Calculated properties

ZnNiO2 (R-3m) | DFT-HSE06 | calculated energy band gap 3.32 eV
LiGeSbO5 (C2/c) | DFT-r2SCAN | calculated energy band gap 3.27 eV